First-principles data

Compound & Space group & Case & Functional & Remark & Migration barrier (along [010]) [eV] & Migration barrier (in all three dimensions) [eV] & Solution energy at the highest saddle (against bulk Ta) [eV] & Energy of the true interstitial above the lowest form, where it takes a host atom's site [eV] & Migration barrier as a true interstitial, never resting on a host atom's site [eV] \\
\hline
RhSi & Pnma & interstitial tantalum (Ta_{i}) diffusion, axes b < a < c & RPBE on r2SCAN geometries & not checked against measurements & 1.12 & 1.47 & 4.65 & 0.53 & 0.59 \\